(101) surface of α-cristobalite SiO₂ with a single-silanol density of 4.9 nm⁻², C atom (in C9H22N3, which has no bond to the surface; bonded to 3 H and N; one of 2 alike) of reacted N,N'-diisopropyl-N'',N''-dimethylguanidine (turned into C9H22N3 (with H from the slab, with no bond to the surface)), at a coverage of 0.61/nm² by PBEsol ΔSCF on r²SCAN+rVV10 geometries (remark: its lab check passed, but had no case like this; other products may be lower) => C 1s core-electron binding energy (CEBE) from the adsorbate-free substrate's vacuum level on a scale anchored to one measured line 291.62 eV